[r2SCAN meta-GGA] rutile TiO2 in P42/mnm, Ge on Ti's site (remark: this charge state isn't settled): germanium Bader net charge at a total defect charge of +2 = 2.54 e